Computed values

## alpha-cristobalite SiO$_{2}$ (101) surface carrying 4.9 × 10¹⁴ single silanols/cm², band of the twist of CH2 bonded to two C (mixed with the bend of CH bonded to two C and Ir; wag of CH2 bonded to two C; 5 modes per cell) at the reacting site after the step O-H* + Ir(EtCp)(cod) → O-Ir(cod)* + EtCpH (cod = 1,5-cyclooctadiene), 1.6 nm² cell
r²SCAN+rVV10 results
remark: not checked against measurements; the product may have lower forms
infrared intensity per cell for polarization perpendicular to the surface: 8.5 km/mol